Simulation summary

According to r2SCAN+U+rVV10, CoWCl5 (C2221) has a cell volume per atom of 24 Å^3/atom.
According to r2SCAN+U+rVV10, cubic WF3 (Fd-3m) has a formation energy per atom of -2.4 eV per atom.
According to DFT (r2SCAN), rhombohedral Fe2CoPd (R-3m) has a net spin moment of 2.0 μ_B/atom.
At the hybrid DFT (HSE06) level, NaMnO2 (C2/c) shows a calculated band gap of 2.9 eV.
According to hybrid DFT (HSE06), trigonal Tl2HfF6 (P-3m1) has a calculated band gap of 6.2 eV.
At the DFT (PBE) level, HfZrNi2Si2 (P21/m) (no spin) shows a calculated density of 8.24 g cm⁻³, an E_coh per atom of 6.11 eV per atom and a DOS at EF of 0.17 per eV per atom.
According to DFT (r2SCAN), rhombohedral Pa2O5 (R-3m) has a calculated density of 9.46 g cm⁻³ and an E_coh per atom of 7.70 eV per atom. Experiment gives Pa2O5 (cubic fluorite-related, Fm-3m) a density of 11.14 g/cm³.
According to rev-vdW-DF2, SnH4 (I-43m) has a formation energy per atom of 0.3 eV per atom.
According to DFT (r2SCAN), La2Pd2In (P4/mbm) has a net spin moment of 0.0 μ_B/atom.
At the hybrid DFT (HSE06) level, tetragonal K2ZnSnSe4 (I-42m) shows a calculated band gap of 2.7 eV.
At the hybrid DFT (HSE06) level, BaPb2F6 (I4/mmm) shows a calculated band gap of 5.4 eV.
According to DFT (r2SCAN), Li2Fe5S8 (I-4m2) has a net spin moment of 0.3 μ_B/atom.
According to DFT (r2SCAN), monoclinic Cs4CoO2I (C2/c) has a calculated density of 4.67 g cm⁻³ and an E_coh per atom of 3.00 eV per atom.
According to DFT (r2SCAN), cubic NiZrF6 (Fm-3m) has a formation energy per atom of -3.3 eV per atom.
According to hybrid DFT (HSE06), double perovskite LiLa2NbO6 has a calculated band gap of 5.1 eV.
According to PBEsol, harmonic, tetragonal Cs2AlF5 (P4/mmm) has a PBEsol frequency of the lowest zone-center optical mode (imaginary given as negative) of 53 cm-1, a highest zone-centre vibrational frequency in PBEsol neglecting LO–TO splitting of 608 cm-1, a PBEsol-calculated frequency of the lowest-lying cell-doubling phonon (negative for an unstable mode) of 13 cm-1, a largest imaginary phonon frequency from PBEsol (shown as negative, 0 if none) of 0 cm-1, a maximum phonon frequency (PBEsol) of 658 cm-1 and a ⟨ωph⟩ from PBEsol of 245 cm-1.